First-principles data

[r2SCAN + T-matrix and Boltzmann transport] 3C-silicon carbide, S replacing C (S_C), 1 × 10²⁰ cm⁻³ defects in the +1 charge state, 1 unpaired electron each, excluding scattering by free carriers (remark: this method missed its lab check on dopants that give free carriers; the defect's scattering is probably a little low; leaves out scattering by the defect's spin or reorientation; may not be converged in the phonon mesh; sensitive to a small gap between the defect's levels): lattice thermal conductivity at 300 K (free paths limited by boundaries to 20 nm) = 30.4 W/(m K), lattice thermal conductivity at 300 K (free paths limited by boundaries to 100 nm) = 70.0 W/(m K), lattice thermal conductivity at 300 K (free paths limited by boundaries to 1000 nm) = 140 W/(m K)
[PBEsol (partly with r2SCAN force constants) + T-matrix and Boltzmann transport] ZnInGaO4 (R3m), Si on O's site, ordered model, (1 Zn + 3 In)-coordinated O site, charge +4, Si relaxed off the site, like an interstitial beside a vacancy, no free-carrier scattering, 1e20 defects/cm³ (remark: the same calculation in r2SCAN missed its lab check on dopants that give free carriers; the defect's scattering is probably a little low; the real, disordered material conducts heat much less well; rough, as an atom is too loosely held to be harmonic): lattice thermal conductivity at 300 K (perpendicular to c) = 11.5 W/(m K), lattice thermal conductivity at 300 K (along c) = 9.13 W/(m K)
[r2SCAN + T-matrix and Boltzmann transport] β-gallium oxide, Fe replacing Ga (Fe_Ga), Ga octahedral site, q=+1, 2 unpaired spins, no phonon scattering by free carriers, 1E20 cm-3, axes ordered b < c < a (remark: this method missed its lab check on dopants that give free carriers; the defect's scattering is probably a little low; leaves out scattering by the defect's spin or reorientation; the change in the bonds probably reaches beyond the atoms calculated): lattice thermal conductivity at 300 K (along a) = 13.7 W/(m K), lattice thermal conductivity at 300 K (along b) = 21.9 W/(m K), lattice thermal conductivity at 300 K (perpendicular to a and b) = 17.6 W/(m K)